DFT results

| formula | symmetry | system | method | remark | calculated band gap [eV] | experiment |
|---|---|---|---|---|---|---|
| ZnLaSn | I4/mmm, #139 | - | DFT (PBEsol) | - | 0.00 | - |
| Cr3Rh | Pm-3m | - | LDA+SOC | - | 0.00 | Cr3Rh (A15, Pm-3n): band gap 0 eV (a metal, no gap) |
| Zn₃STe₂ | Cmc2₁, #36 | - | PBEsol+D3(BJ) | - | 1.39 | - |
| MoFe2Ni | P4/mmm | at 2.5 GPa | r2SCAN meta-GGA | doubtful | 0.00 | - |
| CdZnSeTe | I2₁2₁2₁, #24 | at 4 GPa | r2SCAN meta-GGA | - | 1.33 | - |
| GaGePb | R-3m | - | HSE06 hybrid DFT | - | 0.00 | - |
| Cu₂GeS₂Te | Imm2, #44 | at 12 GPa | r2SCANh | - | 1.07 | - |
| MgHgF4 | P4/mmm | - | r2SCAN meta-GGA | - | 2.66 | - |
| Cd₃Hg₂Te₅ | I4̄m2, #119 | - | PBEsol0+SOC | - | 1.05 | - |
| KLuO₂ | P6₃/mmc, #194 | +6.75% shear strain between [1-100] and [11-20] | B3PW91 | - | 5.55 | - |
| K3AuO2 | Ibam | on the lattice of K3AgO2 | revM11 | - | 8.05 | - |
| Ba₂HfSe₄ | I4/mmm, #139 | +1.5% biaxial strain in the (001) plane, other dimensions held | mBJ | - | 1.03 | - |